We ran DFT (PBEsol) on a Sb atom occupying a Pd lattice site (SbPd) (site 2 of 2) in TiAl3-type InPd3 in #139 (dopant: Sb, 4.17%) (remark: doubtful: the average over energy may be far from the value at the Fermi level itself, and can even change the other way) and found that its density of states within about 0.4 eV of the Fermi energy is 0.480 states/eV per atom. When BiPd3 in #51 is calculated with HSE06 hybrid DFT, the density of states within about 0.4 eV of the Fermi energy is 0.362 states/eV per atom. We ran HSE06 hybrid DFT on RhTiP(10-10) in #189 (21.5 Å thick) and found that its calculated Eg is 0.0 eV. When Pt5S5Se3Te2 in #156 is calculated with SCAN+rVV10, the density of states within about 0.4 eV of the Fermi energy is 0.245 states/eV per atom. We ran r2SCAN meta-GGA on Au2TlRbI4 in #23 and found that its V/N is 41 Å3/atom. When a Bi atom occupying a Pb lattice site (BiPb) in Pb2Pt in #140 (sublattice concentration 1/16) is calculated with r2SCAN meta-GGA, the a is 7.013 Å, the unit-cell parameter c is 5.829 Å, the mean dopant-site bond length (CN = 15) is 3.445 Å and the ΔV_atom/V_atom is 0.171 %. We ran rVV10 on a nanosheet of TaTe4I in #2 (thickness 1 layer) and found that its CBM depth below vacuum is 4.7 eV. When Ga2CoFe4(0001) in #166 (5.8 Å thick) is calculated with HSE06 hybrid DFT, the work function Φ is 3.9 eV.